At the HSE06 level, B at an interstitial site in cubic CdTe shows a distance from the B atom to its nearest neighbour, Te (charge +3) of 2.18 Å and a distance from the B atom to its nearest neighbour, Cd (charge +1) of 2.14 Å.